Calculated properties

When Cs2TlBiI6 (No. 225) is calculated with HSE06 hybrid DFT, the theoretical smallest valence-to-conduction band separation at the same k-point is 1.71 eV. We ran HSE06 hybrid DFT on AgAuIn2Se4 (No. 7) and found that its theoretical smallest valence-to-conduction band separation at the same k-point is 1.66 eV.